At the r2SCAN+rVV10 level, one NH3 molecule in SiO2 in the amorphous state (most favorable site in one cell, center to nearest glass atom 2.48 Å before insertion, shortest contact after insertion 2.02 Å for N–Si, no thermal motion) (remark: a learned potential made the glass) shows a net charge of the molecule from Bader analysis of 0.08 e, a longest molecular bond length of 1.023 angstrom, a largest shift in position of a host atom of 0.43 angstrom and a glass-network distortion energy ΔE_dist of 1.10 eV.
At the r2SCAN+rVV10 level, one H2O molecule in amorphous organosilicate dielectric (SiCOH) averaging 0.33 methyl groups per silicon atom (simulated as Si30C10O55H30) (most favorable site in one cell, center to nearest glass atom 2.31 Å before insertion, shortest contact after insertion 1.99 Å for H–O, no thermal motion) (remark: the glass is a bond-switching model) shows a net charge of the molecule from Bader analysis of -0.01 e, a longest molecular bond length of 0.972 angstrom, a largest shift in position of a host atom of 0.12 angstrom and a glass-network distortion energy ΔE_dist of 0.03 eV.
According to r2SCAN+rVV10, one Cl2 molecule in phosphosilicate glass with one P to eight Si (modelled as Si32P4O74) (at one cell's bottleneck, centred 2.1 Å from the nearest atom of the undisturbed glass, closest contact Cl to O 2.73 Å, at the transition state) (remark: the glass is a bond-switching model; what the saddle joins is unconfirmed; the top is approximate, as no saddle converged) has a net charge of the molecule from Bader analysis of 0.03 e, a molecular bond distance d_mol of 1.980 angstrom, a largest shift in position of a host atom of 0.71 angstrom and a glass-network distortion energy ΔE_dist of 0.86 eV.